Calculated properties

According to PBEsol, Ti substituting for Ta in TaMo3 (P4/nmm) (1 in 8) has a D(E) averaged from about 0.4 eV below to about 0.4 eV above EF of 0.481 states/eV per atom.
At the HSE06 level, the neutral cobalt self-interstitial (Co_i) in YbCoIn5 (P4/mmm, No. 123) (28-atom cell) (remark: doubtful) shows a D(E) averaged from about 0.4 eV below to about 0.4 eV above EF of 0.329 states/eV per atom and a net magnetic moment of the simulation cell (spin only) of 6.287 μB.